Computed values

crystal  symmetry  case  theory  result
Hg2CoPt3Se6  P-3m1  -  r2SCAN  computed energy band gap 0.00 eV
Cs2NaMnCl6  I4/mmm  -  r²SCAN+U  maximum on-site magnetic moment 3.80 Bohr magnetons; saturation magnetic polarisation Js 0.17 T; energy of the lowest non-ferromagnetic order relative to the ferromagnetic state 5 meV per magnetic atom
HfTaNi4  P4/mmm  -  r2SCAN  magnetization M 0.00 μ_B/atom
HfSiS  P4/nmm  non-spin-polarized  r2SCAN  shear modulus μ 99 GPa; Young's modulus 240 GPa
YTeBr  Pmmn  -  r²SCAN+D4  magnetization M 0.00 μ_B/atom
LiEuF3  Pnma  -  r²SCAN+rVV10  heat of formation -3.75 eV atom⁻¹
LiCuTe  P63mc  -  r²SCAN+rVV10  D_calc 5.92 g/cc; energy relative to the most stable decomposition products 34 meV atom⁻¹; E_coh 3.34 eV atom⁻¹
SrCaNH  F-43m  -  PBE  magnetization M 0.00 μ_B/atom
RbK3Pt2C4  P21/m  -  HSE06  computed smallest direct band-gap energy Eg,dir 1.82 eV
LiPbF3  Pm-3m  -  PBE  magnetization M 0.00 μ_B/atom
Rb2Mn5Te6  F222  -  PBE  D_calc 4.50 g/cc; energy relative to the most stable decomposition products -21 meV atom⁻¹; E_coh 3.20 eV atom⁻¹
NiVF4  I-4m2  -  r²SCAN+U  V/N 12.9 A^3/atom
IrCu  P-6m2  -  r2SCAN  heat of formation 0.12 eV atom⁻¹
ICl3  P-1  start: r²SCAN  G0W0 from r²SCAN  G0W0-corrected r2SCAN minimum direct band gap 3.80 eV; minimum direct gap minus fundamental gap from G0W0 on top of r2SCAN 0.09 eV
Li2MgTi3O8  R-3m  -  r²SCAN+U  computed smallest direct band-gap energy Eg,dir 3.13 eV
Hf2RuAu2  I4/mmm  -  r2SCAN  heat of formation -0.64 eV atom⁻¹